Computed values

## Ba2GaO3 in P21
DFT-r2SCAN results
volume: 20 Å³/atom

## PdPtAl4 in P4/mmm
DFT-r2SCAN results
density: 6.61 g/cm³
energy above competing phases: 25 meV/atom
cohesive energy: 4.82 eV/atom
states at Fermi level: 0.37 per eV per atom

## orthorhombic Ti2CuSn in Cmmm
DFT-r2SCAN results
remark: the magnetic order is undecided
largest atomic moment: 0.51 μB
magnetisation: 0.00 T
size of the spin polarisation at Fermi level: 0.00 %
lead of parallel spins over the best other order: -1 meV per magnetic atom

## triclinic Ca2Ga(CN3)(CN2) in P1
DFT-r2SCAN results
volume: 14 Å³/atom

## trigonal BaSn2S2 in P-3m1, start: HSE06
G0W0 from HSE06 with spin-orbit coupling results
margin of the class by G0W0: 0.00 eV
inversion energy by G0W0 (negative if inverted): 0.00 eV
lasting inversion energy by G0W0: 0.00 eV

## monoclinic Nb3N4 in C2/m
DFT-r2SCAN results
volume: 11 Å³/atom

## orthorhombic CuFeTaO4F2 in Pna21
r2SCAN+U results
formation energy: -2.3 eV/atom

## monoclinic AuSbO4 in P21/m
DFT-r2SCAN results
magnetic moment: 0.0 μB/atom

## TiMnSi2 in Pbam
DFT-r2SCAN results
theoretical band gap: 0.0 eV

## tetragonal BaCr2SnS5 in I4/mmm
DFT-r2SCAN results
volume: 27 Å³/atom

## NaScTe2 in P-3m1
DFT-r2SCAN results
volume: 29 Å³/atom

## monoclinic GdGaO2 in C2/m
DFT-r2SCAN results
largest atomic moment: 6.85 μB
magnetisation: 0.00 T
size of the spin polarisation at Fermi level: 0.00 %
lead of parallel spins over the best other order: -9 meV per magnetic atom